Computed values

| compound | space group | method | remark | energy of mixing from BaP3 and BaAs3 in the C2/m structure [meV/atom] |
|---|---|---|---|---|
| monoclinic ordered BaAs₂.₅P₀.₅ | Cm | rVV10 | doubtful: it includes the strain energy of another functional's geometry | 9.813 |